Simulation summary

crystal & space group & theory & remark & E_form [eV/atom] \\
\hline
ZnRhTi & Cmcm & PET-OMat-S (machine-learned potential) & - & -0.6 \\
LiH4AsCO3 & P21/c & MACE-MPA-0+D3(BJ) (machine-learned potential) & - & -1.1 \\
Pd5PtGeSi2 & Amm2 & vdW-DF-cx & doubtful: it includes the strain energy of another functional's geometry & -0.6 \\
AgCuB2F10 & P4 & PBEsol & - & -2.1 \\